Crystal, Symmetry, System, Functional, Remark, Result
rhombohedral Sr3La4O9, R3, "neutral antisite Sr on the La sublattice (site 2 of 4), 32-atom supercell", B3LYP, -, total magnetic moment per cell 1 μB; maximum spin magnetic moment on a single atom 0.169 μB
Cd5Zn2S7, Cm, "neutral Zn vacancy (site 2 of 2), 28-atom cell", r2SCAN, "doubtful: the moment doesn't fit the electron count, so bands are partly filled on this k-mesh", total magnetic moment per cell 1.143 μB; maximum spin magnetic moment on a single atom 0.308 μB
wolframite-type NiMoO4, -, "Bi substitutional on Mo, 1-in-8 replacement", PBEsol, not the ground state, total magnetic moment per cell 14.95 μB; maximum spin magnetic moment on a single atom 1.452 μB
zinc-blende ZnS, -, "Co substitutional on Zn, dopant: Co, 6.25%", vdW-DF-C09, -, total magnetic moment per cell 3 μB; maximum spin magnetic moment on a single atom 2.298 μB
tetragonal BaIn2Te4, I422, "neutral antisite Te on the In sublattice, 28-atom supercell", r2SCAN, -, total magnetic moment per cell 1 μB; maximum spin magnetic moment on a single atom 0.292 μB
Ni2SiO4, Fd-3m, "Cl substituting for O, 1 in 16", HLE17, -, total magnetic moment per cell 15 μB; maximum spin magnetic moment on a single atom 1.568 μB
tetragonal ordered Sc0.375Ga0.375Al0.25N, P-4, "neutral vacant N site (next to 1 Al, 2 Ga and 1 Sc), 32-atom supercell", PBEsol, "doubtful: the moment doesn't fit the electron count, so bands are partly filled on this k-mesh", total magnetic moment per cell 0.502 μB; maximum spin magnetic moment on a single atom 0.054 μB
rhombohedral VMo2CrO6, R3, "Nb substitutional on Cr, 1-in-4 replacement", HSE06, "doubtful: the cells may be in different spin or electronic states, so their differences needn't come from the stated change", total magnetic moment per cell 3 μB; maximum spin magnetic moment on a single atom 2.396 μB
cubic Rb2NaCuF6, Fm-3m, "Au substitutional on Cu, 1-in-4 replacement", PBEsol, -, total magnetic moment per cell 4 μB; maximum spin magnetic moment on a single atom 1.093 μB
cubic NaBaHfNbO6, F-43m, "W substitutional on Nb, 1-in-4 replacement", r2SCAN, doubtful: two programs disagree under PBEsol, total magnetic moment per cell 0.333 μB
cubic Cs2SnHgBr6, Fm-3m, "neutral Sn interstitial, 40-atom supercell", HSE06+SOC, doubtful, total magnetic moment per cell 1.991 μB
monoclinic K2Cr3O10, P21/c, "neutral vacant O site (site 4 of 10), 60-atom supercell", r2SCAN, -, total magnetic moment per cell 2 μB; maximum spin magnetic moment on a single atom 0.820 μB
Zr3GeO8, I-42m, "Re substituting for Zr (4-fold site), 16.7% Re", optB86b-vdW, -, total magnetic moment per cell 3 μB
monoclinic LiP, P21/c, "Sn substitutional on P (4-fold site), 1-in-32 replacement", LDA, doubtful, total magnetic moment per cell 0.008 μB; maximum spin magnetic moment on a single atom 0.002 μB
orthorhombic CuGeO3, -, "Se substitutional on Ge, dopant: Se, 25%", LDA, not the ground state, total magnetic moment per cell 0.001 μB; maximum spin magnetic moment on a single atom 0.001 μB
trigonal ordered Ga0.5Al0.5As0.625Sb0.375, P3m1, "Sn substitutional on Ga (site 2 of 4), 1-in-12 replacement", r2SCAN, doubtful, total magnetic moment per cell 0.250 μB; maximum spin magnetic moment on a single atom 0.039 μB
monoclinic CaH4SeO6, C2/c, "neutral vacant H site (site 1 of 2), 24-atom supercell", optB88-vdW, -, total magnetic moment per cell 1 μB; maximum spin magnetic moment on a single atom 0.728 μB
monoclinic ordered In0.5Ga0.5S0.5Se0.5, C2/m, "neutral vacant Ga site, 24-atom supercell", r²SCAN+D3(BJ), -, total magnetic moment per cell 1 μB; maximum spin magnetic moment on a single atom 0.399 μB
monoclinic InGa5P4As2, Cm, "neutral vacant Ga site (site 3 of 5), 36-atom supercell", AM05, doubtful, total magnetic moment per cell 0.328 μB; maximum spin magnetic moment on a single atom 0.129 μB
trigonal Ba3RuFe2O9, P-3m1, "neutral vacant Fe site, 30-atom supercell", HSEsol, -, total magnetic moment per cell 16 μB; maximum spin magnetic moment on a single atom 3.934 μB
monoclinic Gd2Si2O7, P21/c, "neutral vacant O site (site 4 of 4), 44-atom supercell", SOGGA, -, total magnetic moment per cell 56 μB; maximum spin magnetic moment on a single atom 6.786 μB
rhombohedral CdAl4As4Se, R3m, "Ge substitutional on As (site 1 of 4), 1-in-16 replacement", r²SCAN+D3(BJ)-ATM, "doubtful: the moment doesn't fit the electron count, so bands are partly filled on this k-mesh", total magnetic moment per cell 0.777 μB; maximum spin magnetic moment on a single atom 0.193 μB
orthorhombic TiMnO4, Cccm, "neutral antisite Ti on the Mn sublattice, 36-atom supercell", r²SCAN+rVV10, -, total magnetic moment per cell 15 μB; maximum spin magnetic moment on a single atom 2.600 μB
orthorhombic NaLiTe, Pnma, "Br substitutional on Te, 1-in-8 replacement", r²SCANh, doubtful, total magnetic moment per cell 0.500 μB; maximum spin magnetic moment on a single atom 0.009 μB